Q: What does rev-vdW-DF2 give for the band of the umbrella of CH3 bonded to Si (2 modes per cell) at the reacting site after the step O-H* + SiMe3(NEt2) → O-SiMe2(NEt2)* + CH4 on amorphous SiO2 with 4.1 OH per nm² (1.5 nm² cell) (remark: not checked against measurements; one small patch, and a learned potential made the glass; the product may have lower forms)?
A: The surface-normal component of the infrared intensity per cell is 19 km/mol.